Calculated properties

As$_3$Na$_3$PdTc$_2$ (P2$_1$/m, No. 11)
functional: r²SCAN
energy relative to the most stable decomposition products: 22 meV atom⁻¹
DOS at the Fermi level: 0.42 per eV per atom

FeInO$_3$ (R3m, No. 160)
functional: r2SCAN+U
energy relative to the most stable decomposition products: 24 meV atom⁻¹

AuCl$_4$PdRb (P-1, No. 2)
functional: r²SCAN
energy relative to the most stable decomposition products: 37 meV atom⁻¹

AcCl$_3$I (P2$_1$, No. 4)
functional: r2SCAN+rVV10
energy relative to the most stable decomposition products: 41 meV atom⁻¹

BiLiO$_2$ (Iba2, No. 45)
functional: r²SCAN
energy relative to the most stable decomposition products: -21 meV atom⁻¹

CoGeH$_2$Th (P-6m2, No. 187)
functional: r2SCAN+rVV10
energy relative to the most stable decomposition products: 62 meV atom⁻¹
DOS at the Fermi level: 0.59 per eV per atom

Ag3Al2Te4I (I-4m2)
functional: r2SCANh
energy relative to the most stable decomposition products: 31 meV atom⁻¹

BGdRu$_4$Si$_3$ (P4/nmm, No. 129)
functional: PBE
energy relative to the most stable decomposition products: 99 meV atom⁻¹
E$_{coh}$ per atom: 6.23 eV/atom
DOS at the Fermi level: 0.46 per eV per atom